When RbNb4Cl11 in Pmma is calculated with DFT (r2SCAN), the E_hull is 0.0 meV per atom, the cohesive energy of the solid is 4.22 eV per atom and the D_calc is 3.69 g/cm^3. We ran DFT (r2SCAN) on CrSbS₂ in P2₁/m and found that its formation enthalpy is -0.68 eV per atom. We ran r2SCAN+U+rVV10 on VRb₂CsCl₆ in P2₁/m and found that its largest local spin moment inside an integration sphere is 1.74 μB. When Ru₃La₂B₅ in C2 is calculated with DFT (r2SCAN), the La 5d partial density of states at the Fermi level per eV per La atom is 0.61, the La 4f partial density of states at the Fermi level per eV per La atom is 0.078, the Ru 4d partial density of states at the Fermi level per eV per Ru atom is 0.60 and the B 2p partial density of states at the Fermi level per eV per B atom is 0.19. We ran r2SCAN+rVV10 on C10H7O5W in P-1 and found that its occupation n_5d per W atom is 4.8, its VBM-referenced center of mass of the occupied W 5d partial DOS is -2.40 eV, its occupation n_1s per H atom is 0.7, its VBM-referenced center of mass of the occupied H 1s partial DOS is -6.29 eV, its occupation n_2p per C atom is 2.5 and its VBM-referenced center of mass of the occupied C 2p partial DOS is -5.57 eV. When FeMnNbHf in P4mm is calculated with DFT (r2SCAN), the largest local spin moment inside an integration sphere is 1.23 μB. When Y2MgS4 in Cmc21 is calculated with DFT (r2SCAN), the dE_g/dP is -41.7 meV/GPa, the theoretical band gap volume deformation potential is 3.13 eV, the theoretical derivative of the smallest direct gap with respect to ln V is 2.55 eV and the modulus of hydrostatic compression is 75.0 GPa. We ran DFT (r2SCAN) on NaClO₄ (sodium perchlorate) in Pnma and found that its principal component of the electric field gradient at the sodium site is -0.50 ×10²¹ V/m², its Na quadrupolar asymmetry parameter ηQ is 0.02, its magnitude of CQ(Na) is 1.26 MHz, its max. NQR freq. (Na) is 0.631 MHz, its principal component of the electric field gradient at the chlorine site is 0.41 ×10²¹ V/m² and its Cl quadrupolar asymmetry parameter ηQ is 0.10. We ran DFT (r2SCAN) on Y5CoAg2 in Pbam and found that its 400–700 nm absorption cross section per volume of a sphere in water in the small-particle limit is 23 μm²/μm³ and its 700–1350 nm absorption cross section per volume of a sphere in water in the small-particle limit is 6.0 μm²/μm³. When La3NiAu3 in Imm2 is calculated with DFT (r2SCAN), the occupation n_5d per La atom is 2.2, the DOS-weighted average of E − EF over occupied La 5d states is -2.33 eV, the occupation n_4f per La atom is 0.2, the DOS-weighted average of E − EF over occupied La 4f states is -2.15 eV, the occupation n_3d per Ni atom is 8.9 and the DOS-weighted average of E − EF over occupied Ni 3d states is -1.58 eV. When LiNa₂IBr₆ in P1 is calculated with r2SCAN+rVV10, the average Bader volume per Na atom is 10.2 Å3, the average Bader volume per Li atom is 3.9 Å3, the average Bader volume per I atom is 31.1 Å3 and the average Bader volume per Br atom is 41.4 Å3. We ran r2SCAN+rVV10 on Bi₄Zn₃AgBa₂ in P4̄m2 and found that its occupation n_6s per Bi atom is 1.9, its DOS-weighted average of E − EF over occupied Bi 6s states is -11.38 eV, its occupation n_6p per Bi atom is 4.3 and its DOS-weighted average of E − EF over occupied Bi 6p states is -2.93 eV.